Simulation summary

crystal  space group  system  theory  remark  result
NbTiLaCsO₆  #216  -  PBEsol  -  volume 12.9 Å³ per atom
Mg4SnSiO8  P3m1  -  PBEsol  -  static dielectric constant 10.8
thallium antimony ditelluride  #166  -  TPSS  doubtful: it includes the strain energy of another functional's geometry  formation energy -0.22 eV per atom
SnTiSSe₃  -  isolated sheet, uniaxially strained by +1% along a shortest lattice vector  PBE  -  lattice constant a 3.677 Å; lattice constant b 6.573 Å; mean distance to the nearest neighbour 2.545 Å; height between the outermost atoms 3.113 Å; shortest distance from Sn to its first shell of neighbours 2.650 Å; longest distance from Sn to its first shell of neighbours 2.853 Å